First-principles data

We ran r²SCAN on Bi₂OSc₄ (space group I4/mmm, no. 139) and found that its mean interband ε2 from 800 to 2500 nm is 25.
We ran r²SCAN on Mn₄NbTa₅ (space group P4/mmm, no. 123) and found that its mean interband ε2 from 800 to 2500 nm is 29.
When AuPd₂ (space group Immm, no. 71) is calculated with r²SCAN, the mean interband ε2 from 800 to 2500 nm is 36.
We ran r²SCAN on ZrIr3Al2 (space group P4/mmm) and found that its mean interband ε2 from 800 to 2500 nm is 10.
When LaMgPd₆ (space group P4/mmm, no. 123) is calculated with r²SCAN, the mean interband ε2 from 800 to 2500 nm is 22.
We ran r²SCAN on RhSiY (space group Pnma, no. 62) and found that its mean interband ε2 from 800 to 2500 nm is 27.
When Au₂HoSi₂ (space group I4/mmm, no. 139) is calculated with r²SCAN, the mean interband ε2 from 800 to 2500 nm is 24.
When Ta2PtSe4S2 (space group C2/m) is calculated with r2SCAN+rVV10, the mean interband ε2 from 800 to 2500 nm is 4.2.
We ran r²SCAN on GeSnZr (space group Cmcm, no. 63) and found that its mean interband ε2 from 800 to 2500 nm is 37.
We ran r²SCAN on TaWIr2 (space group Pmmm) and found that its mean interband ε2 from 800 to 2500 nm is 13.
When AuBa₃P (space group P2₁/m, no. 11) is calculated with r2SCAN+rVV10, the mean interband ε2 from 800 to 2500 nm is 11.
When Hf₅Ti (space group P6̄2m, no. 189) is calculated with r²SCAN, the mean interband ε2 from 800 to 2500 nm is 34.
We ran r²SCAN on SrMg2InSi (space group I4mm) and found that its mean interband ε2 from 800 to 2500 nm is 9.5.
We ran r²SCAN on In₂Ti (space group P4/mmm, no. 123) and found that its mean interband ε2 from 800 to 2500 nm is 22.
When GePRu₂Sr (space group I4mm, no. 107) is calculated with r²SCAN, the mean interband ε2 from 800 to 2500 nm is 12.
We ran r²SCAN on Pd₁₂ScSn₃ (space group P4/mmm, no. 123) and found that its mean interband ε2 from 800 to 2500 nm is 45.
When Ag₇InSr₂ (space group P4̄m2, no. 115) is calculated with r²SCAN, the mean interband ε2 from 800 to 2500 nm is 43.
We ran r²SCAN on Y4SiSe2S (space group P2/m) and found that its mean interband ε2 from 800 to 2500 nm is 7.0.
When LaRe₂Si₂ (space group Imma, no. 74) is calculated with r²SCAN, the mean interband ε2 from 800 to 2500 nm is 20.
We ran r2SCAN+rVV10 on GeSeTh₂ (space group R3̄m, no. 166) and found that its mean interband ε2 from 800 to 2500 nm is 8.2.
We ran r²SCAN on Pt₂Si₃Ti₃ (space group Cmcm, no. 63) and found that its mean interband ε2 from 800 to 2500 nm is 33.
When B₂CrFe₃ (space group Fmm2, no. 42) is calculated with r²SCAN, the mean interband ε2 from 800 to 2500 nm is 42.
When InTm (space group Pm3̄m, no. 221) is calculated with r²SCAN, the mean interband ε2 from 800 to 2500 nm is 28.
We ran r²SCAN on Pd₃Ti (space group P6₃/mmc, no. 194) and found that its mean interband ε2 from 800 to 2500 nm is 31.